{"formula": "CaSn2BiSb", "sg": "P2_1/m, No. 11", "xc": "r2SCAN meta-GGA", "remark": "doubtful: it includes the strain energy of another functional's geometry", "energy of mixing ΔE_mix (reference states: CaSn2Bi2 and CaSn2Sb2, both in space group Cmcm) [meV atom⁻¹]": -3.254}